Compound, Space group, System, Method, Remark, Result
an O vacancy in a stack of monoclinic HfO2(001) between TaN(001) electrodes, -, "8.9 Å from the electrode's outer plane at interface 2, in the monoclinic HfO2, at a site bonded to 3 Hf, 7.5×10¹³ per cm²", HSE06 hybrid DFT, one site in one model, "charge state at the electrode's Fermi level 0.00 e; shortest distance across the vacancy, Hf-Hf 3.30 Å"
amorphous InGaZnO4, -, "O atom (bonded to 1 Ga and 3 Zn at 1.90 to 2.08 Å), defect-free, quenched sample 3", r2SCAN meta-GGA, such values missed their lab check; a learned potential made the glass, quadrupole coupling C_Q of ¹⁷O -3.33 MHz; field-gradient asymmetry η 0.64
"reaction Si(SiH3)2(OH)-SiH3 + F⁻ (Si-Si cleavage, aqueous, Si cluster model)", -, "1 further explicit water, etchant at 1 mol/L, associative path", LC-ωPBE-D3(BJ)/SMD//B3LYP-D4, "this method missed its lab check; with so few waters the separated reactants lie too high, so the etchant seems too reactive", "Gibbs energy of the reactant complex relative to the separated reactants (25 °C) -8.8 kJ/mol; Gibbs energy of the first transition state relative to the separated reactants (Si-F forms, 25 °C) 13.0 kJ/mol; Gibbs energy of the first intermediate relative to the separated reactants (adduct, 25 °C) 5.9 kJ/mol; Gibbs energy of the second transition state relative to the separated reactants (Si-Si breaks, 25 °C) 43.4 kJ/mol; Gibbs energy of the second intermediate relative to the separated reactants (with the bond broken and a new group on the center, 25 °C) 36.1 kJ/mol; Gibbs energy of the product complex relative to the separated reactants (25 °C) -63.5 kJ/mol"
gas-phase reaction SiH2(NMe2)2 → SiH2(NMe2) + NMe2, -, -, a collision-limit estimate on CCSD(T)//PBE0-D3(BJ), not checked against measurements, log10 of an upper bound on the high-pressure rate constant in s⁻¹ (200 °C) -22.9; log10 of an upper bound on the high-pressure rate constant in s⁻¹ (300 °C) -15.4; log10 of an upper bound on the high-pressure rate constant in s⁻¹ (400 °C) -10.1
gaseous RuCl2(NH2), -, name: amidodichlororuthenium, PBE0-D3(BJ)//ωB97X-D3(BJ), -, electronic energy of the quartet relative to the doublet 0.11 eV
*SiCl(CH3)2 → *Si(CH3)2 + *Cl over Ru(0001), -, -, harmonic transition-state theory on RPBE//rev-vdW-DF2, -, "log10 of the forward rate constant in s⁻¹ (200 °C) 11.7; log10 of the forward rate constant in s⁻¹ (300 °C) 11.9; log10 of the forward rate constant in s⁻¹ (400 °C) 12.1; log10 of the backward rate constant in s⁻¹ (300 °C, per site at unit coverages) 8.1"
wurtzite aluminum nitride, No. 186, "point defect O_i, charge 0, atom: O with 1 N at 1.47 Å and 2 Al at 1.73 to 1.83 Å, part of the defect", HSE06 ΔSCF on r2SCAN geometries, such values missed their lab check, core-level O 1s binding-energy shift (relative to O on N's site at charge +1) -1.19 eV
isolated slab with 6 metal-atom layers built from bulk ferroelectric Pca21 Hf0.5Zr0.5O2 in the (001) orientation, -, "polar axis c, Hf and Zr in alternate planes, 1×2 cell, with 2 × (OH⁻ added on the positive face and H⁺ added on the negative face), doped with 2 N for O and 1 O vacancy per 53 Å² cell, dopants in the outermost cation layer at the polarization's negative face", one-shot HSE06 on r2SCAN+rVV10 orbitals and geometries, not checked against measurements; includes a lasting rearrangement of the host, solution energy (taking up NH3 and giving off H2O) 1.780 eV per N
CH3C* → CH2C* + H* on Al/Rh-terminated RhAl(110), -, -, r2SCAN+rVV10//rev-vdW-DF2, the same calculation in rev-vdW-DF2 missed its lab check, activation barrier from the adsorbed reactant 0.61 eV
2H-tungsten diselenide, No. 194, "point defect Ti_W, 2H polytype, at the measured lattice, charge -2", r2SCAN meta-GGA, "such values missed their lab check, which had only other elements", initial-state Se 3d binding-energy shift from the perfect crystal (mean over 6 atoms 2.5 Å from the defect's centre) -1.23 eV; initial-state W 4f binding-energy shift from the perfect crystal (mean over 6 atoms 3.3 Å from the defect's centre) -0.87 eV; initial-state Se 3d binding-energy shift from the perfect crystal (mean over 3 atoms 4.1 Å from the defect's centre) -0.69 eV
SiCl3OH adsorbed on Ru/Si-terminated CsCl-type RuSi(110), -, -, optB88-vdW//rev-vdW-DF2, the same calculation in rev-vdW-DF2 missed its lab check on binding energies, harmonic free energy of adsorption at 10 Pa (200 °C) 0.70 eV; harmonic free energy of adsorption at 10 Pa (300 °C) 0.96 eV; harmonic free energy of adsorption at 10 Pa (400 °C) 1.22 eV
4H-silicon carbide, No. 186, "nearest-neighbor O_C–N_C pair, 4H polytype, charge +1, C1 symmetry", PBEsol at r2SCAN's lattice, -, mean distance from O to 3 Si neighbours (for the defect's O) 1.810 Å; mean distance from N to 3 Si neighbours (for the defect's N) 1.824 Å
otherwise bare Y2O3(111) slab in the bixbyite structure carrying 4.6 adsorbed HCl per nm², -, 1.94 nm² cell, r2SCAN+rVV10, "a rebuilt layer, which a real surface needn't reach", shift of the vacuum level from the unmodified surface (against the potential deep in the slab) 0.75 eV
an isolated pair of neutral H and Zr atoms, -, "lowest electronic state found, relative to the separate atoms", scalar-relativistic CCSD(T), not checked against measurements, interaction energy (0.25 Å apart) 529.6 eV; interaction energy (0.3 Å apart) 366.4 eV; interaction energy (0.35 Å apart) 265.4 eV; interaction energy (0.4 Å apart) 196.8 eV; interaction energy (0.45 Å apart) 147.6 eV; interaction energy (0.5 Å apart) 111.5 eV
monoclinic hafnium oxide, No. 14, "nearest-neighbor N_i–H_i pair, charge 0, C1 symmetry, local vibrational mode: the 2nd highest of 4, a bend or wag of H across its bond to N", HSE06 at r2SCAN's lattice, -, harmonic wavenumber 1483 cm-1
H-covered Si(001)-2×1, -, "reaction H* + H* → H2(g) (recombinative desorption) with one atom from each of two neighbouring top atoms that aren't dimerised (SiH-H and SiH-H), 2.36 nm² cell", HSE06-D3(BJ)//r2SCAN+rVV10, not checked against measurements, "reaction energy (to the separated products) 0.22 eV; reaction energy (to the adsorbed products, before desorption) 0.17 eV; desorption energy of the gaseous product 0.06 eV"
V2P, Pnma, axes b < a < c, r2SCAN meta-GGA, -, lattice constant a 6.133 Å; lattice constant b 3.262 Å; lattice constant c 7.523 Å
amorphous Si3N4 with 4.3 NH2 and 4.3 NH per nm², -, "reaction [CH3O3S]* + Ru(tmm)(CO)3 → [CH3O3S]Ru(tmm)(CO)2* + CO (Ru(tmm)(CO)3 = tricarbonyl(trimethylenemethane)ruthenium) at a full inhibitor layer of methanesulfonic acid (bound by MeSO3H + NH2* → CH3SO3* + NH3; 3.4 per nm²), 1.16 nm² cell", r2SCAN+rVV10, an unconfirmed saddle; one patch of a glass that a learned potential made; the slab has a lower form, Bader charge of the reacting O atom at the transition state -1.40 e; Bader charge of the reacting Ru atom at the transition state 0.89 e; Bader charge of the reacting C atom at the transition state 1.16 e
gaseous IrF(NH2), -, name: amidofluoroiridium, binary-encounter-Bethe (BEB) theory on Hartree-Fock orbitals with an ωB97M-V threshold, not checked against measurements; Hartree-Fock's electronic state may differ from DFT's; a ground state's spin is unsure, "electron-impact ionization rate coefficient (Maxwellian electrons, kT = 2 eV) 2.1e-16 m³/s; electron-impact ionization rate coefficient (Maxwellian electrons, kT = 3 eV) 1.7e-15 m³/s; electron-impact ionization rate coefficient (Maxwellian electrons, kT = 5 eV) 1.1e-14 m³/s; electron-impact ionization rate coefficient (Maxwellian electrons, kT = 10 eV) 5.7e-14 m³/s"
elementary step PtCl2(CO)* → PtCl(CO)* + Cl* on the Si-terminated (011) surface of PtSi (axes b < a < c), -, -, harmonic transition-state theory on r2SCAN+rVV10//rev-vdW-DF2, the same calculation in rev-vdW-DF2 missed its lab check on barriers; the saddle is mainly another motion than the bond's breaking; further bonds break past the saddle, "log10 of the forward rate constant in s⁻¹ (200 °C) 12.2; log10 of the forward rate constant in s⁻¹ (300 °C) 12.2; log10 of the forward rate constant in s⁻¹ (400 °C) 12.2; log10 of the backward rate constant in s⁻¹ (300 °C, per site at unit coverages) -0.5"
wurtzite AlN with In on 8.33% of the cation sites, -, "(0001) film at -1% biaxial strain, one quasi-random Al44In4N48 cell", DFT-LDA, the same calculation in r2SCAN+rVV10 missed its lab check, electromechanical coupling kt² 5.4 %
an O vacancy near the interface of amorphous SiO2 on amorphous InGaZnO4 (model 2), -, "5.4 Å into the amorphous SiO2 from interface 1, total charge 0, reaction: Si-Si + H2O → Si-OH + H-Si", RPBE, one path at one site in one model; may include a change elsewhere in the stack; not checked against measurements, energy of the initial state relative to the neutral site alone and H2O in the gas -0.05 eV; energy of the transition state relative to the neutral site alone and H2O in the gas 2.13 eV; energy of the final state relative to the neutral site alone and H2O in the gas 0.14 eV
gaseous AlCl2(OMe), -, name: dichloro(methoxo)aluminium, B2GP-PLYP-D3(BJ)//ωB97X-D3(BJ), not checked against measurements, vertical ionization energy 11.21 eV; adiabatic ionization energy 10.39 eV; adiabatic electron affinity 0.88 eV; anion vertical detachment energy 2.41 eV
gaseous MoCl5I, -, -, PBE0-D3(BJ), -, Mo-Cl distance (centre to ligand) 2.283 Å; Mo-I distance (centre to ligand) 2.654 Å; intrinsic atomic orbital charge on the central Mo 1.18 e; Bader charge on the central Mo 2.19 e
ZrAl, Cmcm, "jump of one host Zr atom into a neighboring Zr vacancy, 3.36 Å jump with fractional vector 0.5, -0.18, 0.5", LAK + a wind-force scattering model, the same calculation in r2SCAN missed its lab check; its sign is often wrong in transition metals, "electron-wind coefficient K, the wind's effective charge times the resistivity (negative if pushed along the electron flow) (current along the jump) 118 μΩ cm"
ordered Ge0.25Si0.75, No. 115, "point defect Ir_Ge, an ordered alloy", HSE06 hybrid DFT, this method missed its lab check on levels, emission width at 300 K (electron capture at charge +1) 0.21 eV
gaseous CHF2CN, -, name: difluoroacetonitrile, r2SCAN-D4//ωB97X-D3(BJ), not checked against measurements; the ion is at best metastable; a dipole-bound anion wouldn't show in this basis, adiabatic electron affinity (the anion is much stretched) 0.16 eV
brookite-type TiO2 in which zirconium replaces 3 of the titanium atoms in 8 formula units, -, "one quasi-random cell, stress-free", HSE06 on r2SCAN+rVV10 geometries, the same calculation in r2SCAN+rVV10 missed its lab check; the brookite cell is partly reconstructed; these methods wrongly put other TiO2 phases below rutile; the brookite cell's phonons weren't tested, energy relative to the rutile phase -48.3 meV per formula unit
Al(Me-amd)(CH3)2 adsorbed on Al-terminated RuAl(100), -, "Me-amd: N,N'-dimethylacetamidinate", detailed balance with unit sticking on r2SCAN+rVV10//rev-vdW-DF2, the same calculation in rev-vdW-DF2 missed its lab check on binding energies, log10 of the desorption rate constant in s⁻¹ (200 °C) 2.8; log10 of the desorption rate constant in s⁻¹ (300 °C) 6.3; log10 of the desorption rate constant in s⁻¹ (400 °C) 8.7
amorphous phase of In-Ga-Zn-O with 1:1:2 cation stoichiometry, -, "O atom (bonded to 2 In and 1 Ga; 3.55 Å from the defect) at interstitial H (charge -1; as H on metal; nearest metals Zn at 1.6 Å, Zn at 1.9 Å, Zn at 2.6 Å, Ga at 2.8 Å and Zn at 3.2 Å)", r2SCAN meta-GGA, such values missed their lab check; a learned potential made the glass; usually not the lowest form at this charge, quadrupole coupling C_Q of ¹⁷O 5.74 MHz; field-gradient asymmetry η 0.05
third transition state in the aqueous cleavage of the Si-O bond of Si(OH)3-OGe(OH)3 (a cluster model of SiGe's oxide) by acid hydrolysis with H3O⁺, -, "3 further explicit waters, etchant at 1 mol/L, associative path; at this point: Si-O breaks", ωB97M-V/SMD//B3LYP-D4, -, Si-O Wiberg bond order (bond to the leaving group) 0.21; intrinsic atomic orbital charge on the central Si 1.92 e; intrinsic atomic orbital charge on the leaving O -0.81 e
amorphous In-Ga-Zn oxide (In:Ga:Zn = 1:4:1), -, hydroxyl's O at interstitial H (charge +1), r2SCAN ΔSCF, "a learned potential made the glass; without the cell's charged background, about 0.2 eV higher per unit of positive charge; some sites include a lasting rearrangement of the glass", "core-level O 1s binding-energy shift (relative to its element's mean in the defect-free film, mean over 8 sites) 1.31 eV; core-level O 1s binding-energy shift (relative to its element's mean in the defect-free film, lowest of 8 sites) 0.59 eV; core-level O 1s binding-energy shift (relative to its element's mean in the defect-free film, highest of 8 sites) 1.79 eV"